TaHfSe2Te2 (space group Cm, #8), freestanding sheet, 1-layer-thick film | rVV10 | E_f -0.60 eV per atom
ordered Cd0.6Hg0.4Se0.2Te0.8 (space group R3m, #160) | DFT (PBEsol) | E_f -0.31 eV per atom
BiAg2BaAs (space group P4/nmm, #129) | TM (remark: doubtful: it includes the strain energy of another functional's geometry) | E_f -0.48 eV per atom
Au3In3Sn2 (space group Pmm2) | HSE06 hybrid DFT (remark: doubtful: it includes the strain energy of another functional's geometry) | E_f 0.01 eV per atom